First-principles data

According to optB86b-vdW, SnTe5 (P2/m, no. 10) has a formation enthalpy of -0.06 eV atom⁻¹.

According to DFT (r2SCAN), the (001) surface of AgHg2AlTe4 (I-42m) has an IP of 5.33 eV.

According to Boltzmann equation in r2SCAN, NaSi2N3 (Cmc21, no. 36) has an off-diagonal share of the lattice thermal conductivity at 300 K from r2SCAN Boltzmann transport of 0.99 %, an anisotropy factor κ_lat(max)/κ_lat(min) at T = 300 K from the BTE with the r2SCAN meta-GGA of 1.24, a lattice thermal conductivity along the least conductive direction at 300 K (BTE, r2SCAN) of 34.08 W/m·K, a mean relative phonon linewidth at 300 K (BTE, r2SCAN) of 0.60 % and a directionally averaged lattice contribution to the thermal conductivity at 300 K (DFT, r2SCAN) of 38.74 W/m·K.

According to DFT (r2SCAN), the Fe3Zr(10-17) surface (R-3m, no. 166) has a work function φ of 3.97 eV.

At the DFT (r2SCAN) level, Na2KSb (Fm-3m, no. 225) shows a mass density of 2.99 g/cc, a formation energy with respect to competing phases of -6 meV/atom and a cohesive energy of the solid of 1.98 eV atom⁻¹.

According to DFT (r2SCAN), ZnLu2Se4 (Fd-3m, no. 227) has a V/N of 25.6 Å³ per atom.

According to HSE06, on the structure from r2SCANh, strontium gallium tantalate (Sr2GaTaO6) (I4/m, no. 87) has an ε_∞ (HSE06) of 3.98.

At the DFT (r2SCAN) level, the PdF2-type magnesium fluoride(221) surface shows a surface energy γ of 0.84 J/m^2.